According to r²SCAN, SrPd3Be2 [P6/mmm, No. 191] has an imaginary part of the interband dielectric function at 0.5 eV of 39, an imaginary part of the interband dielectric function at 0.75 eV of 12, an imaginary part of the interband dielectric function at 1 eV of 19, an imaginary part of the interband dielectric function at 1.25 eV of 17, an imaginary part of the interband dielectric function at 1.5 eV of 22 and an imaginary part of the interband dielectric function at 2 eV of 18. At the r²SCAN level, BaMg3Al [P21/m, No. 11] shows an imaginary part of the interband dielectric function at 0.5 eV of 60, an imaginary part of the interband dielectric function at 0.75 eV of 44, an imaginary part of the interband dielectric function at 1 eV of 33, an imaginary part of the interband dielectric function at 1.25 eV of 28, an imaginary part of the interband dielectric function at 1.5 eV of 28 and an imaginary part of the interband dielectric function at 2 eV of 25.